Simulation summary

When a single gas-phase pair of neutral Si and Ar atoms (lowest electronic state found, head-on collision, vs. center-of-mass energy) is calculated with scalar-relativistic CCSD(T) (remark: not checked against measurements), the apsis of the collision at 1000 eV is 0.4274 Å and the apsis of the collision at 3000 eV is 0.262 Å.
When one Au atom on free-standing monolayer 1T-PtSe2 with one Se vacancy in the upper face is calculated with HSE06+rVV10 on r2SCAN+rVV10 geometries (remark: the same calculation in r2SCAN+rVV10 missed its lab check), the binding strength at the deepest site, measured from the isolated atom (positive if bound) is 3.46 eV, the transition-state energy relative to the isolated atom, for passage through the sheet is -0.77 eV, the lowest-energy-site energy with respect to an adatom on the pristine monolayer is -2.10 eV and the energy difference between the penetration transition state and an adatom on the pristine sheet, positive if the transition state is higher is 0.59 eV.
When a surface Ga atom (bonded to 5 O; 4.4 Å below the adsorbate-free surface's top heavy atom) beside intact adsorbed BCl3 on amorphous InGaZnO4 with 6.9 OH per nm² (coverage 0.86 per nm²) is calculated with r2SCAN on r2SCAN+rVV10 geometries (remark: one small patch, and a learned potential made the glass; the surface is metastable, as it has a lower form; a bond of the surface opens), the net Bader charge of the gallium atom in the ground state is 1.92 e and the q_Bader(Ga) with the core hole (hole charge included) is 2.30 e.
When the reaction HCl(g) → Cl(surface) + 1/2 H2(g) on O-precovered Ru(0001) (θ_O = 0.25 ML, hcp hollows, 2×2) with Cl adsorbed at 7.9 atoms/nm² (simulation cell with a 1.01 nm² cross-section parallel to the surface) is calculated with rev-vdW-DF2//r2SCAN+rVV10 (remark: r2SCAN+rVV10 missed its lab check), the mean energy change of the reaction on going from zero to this coverage is -1.01 eV.
When the etch step (*Si)2CCl2 + HCl(g) → (*Si)CHCl2 + *SiCl (HCl breaking the C-Si back bond; once the site has reacted with 1 Cl2; C in place of the reacting Si atom) on (2×1) Si(100) with one chlorine atom chemisorbed on each atom of the surface dimers (computational cell spanning 1.18 nm² in the surface plane) is calculated with r2SCAN+rVV10 (remark: includes the strain of a crowded layer; its k-points omit Γ, so the gap may be too wide), the slab valence band maximum (VBM) including surface states, relative to vacuum, before reaction is -6.20 eV and the pre-reaction lowest unoccupied energy level of the slab with respect to vacuum is -4.69 eV.
When the fifth transition state in the aqueous cleavage of the Si-O bond of SiF3-OSiF3 (a cluster model of SiO2) by HF2⁻ (3 further explicit waters, etchant at 1 mol/L, associative path; at this point: Si-O breaks and H transfer) is calculated with B3LYP-D4/C-PCM, the Si-O bond distance (bond to the leaving group) is 3.039 Å and the imaginary-mode frequency ν_i (magnitude) is 53 cm⁻¹.
When the reaction Si-H + NH3 → Si-NH2 + H2 of one molecule with one Si-H bond in hydrogenated amorphous silicon carbonitride (SiCN:H) with 39% H (modelled as Si36N22C28H54) (at one 1.49 Å bond picked as typical, with the attacked Si bonded to 1 H and 3 C, and the leaving H to 1 Si) is calculated with transition-state theory on r2SCAN+rVV10 (remark: not checked against measurements; the glass is a bond-switching model; no tunnelling or back reaction), the log10(A/s⁻¹) at 900 °C (ZPE term included in A) is 13.1.
We ran optB88-vdW//rev-vdW-DF2 on the reaction CH3* → CH2* + H* on Al/Ni-terminated NiAl(110) precovered with 5.3 CH3 per nm² (0.94 nm² of surface per periodic cell) (remark: not checked against measurements) and found that its surface reaction energy ΔE, each adsorbate in its own cell is 0.24 eV.